Computed values

Q: What does PBE give for Ta₂Nb₃C₅ [Immm] (+0.75% uniaxial strain along [100])?
A: The density of states within about 0.2 eV of the Fermi level is 0.350 states/eV per atom.

Q: What does PBEsol give for Ca3La3Sn2 [Pmmm] (-4.5% biaxial strain in the (001) plane)?
A: The density of states within about 0.2 eV of the Fermi level is 0.987 states/eV per atom, the energy relative to the unstrained cell is 37.62 meV/atom and the mean in-plane stress, positive in tension is -4.538 GPa.

Task: estimate the WC result for RuCoPtIr [P4mm] (on the lattice of RuCoPtNi).
Answer: density of states within about 0.2 eV of the Fermi level 1.063 states/eV per atom, mean Fermi velocity 3.938 10⁵ m/s, spin polarisation near the Fermi level -20.89 % and largest spin moment on one atom 1.221 μB

Q: What does RPBE give for SnCdSeTe [Cm] (on the lattice of SnGeSeTe)?
A: The density of states within about 0.2 eV of the Fermi level is 0.119 states/eV per atom.

Task: estimate the r²SCAN+rVV10 result for a 2D slab of cerium tritelluride (CeTe₃) (-1% biaxial strain in its plane) (remark: doubtful).
Answer: density of states within about 0.2 eV of the Fermi level 0.424 states/eV per atom and spin polarisation near the Fermi level 56.40 %

Q: What does PBE give for BaPbH6 [R-3m] (remark: doubtful)?
A: The density of states within about 0.2 eV of the Fermi level is 0.026 states/eV per atom.

Q: What does PBEsol give for La₂BiScO₆ [P4/mmm] (remark: doubtful)?
A: The density of states within about 0.2 eV of the Fermi level is 0.554 states/eV per atom.

Task: estimate the r2SCAN result for Pd₂ScHg [Fm-3m] (on the lattice of Pd2AuHg).
Answer: density of states within about 0.2 eV of the Fermi level 0.558 states/eV per atom, elastic constant C11 142.8 GPa, elastic constant C12 159.2 GPa and elastic constant C44 66.66 GPa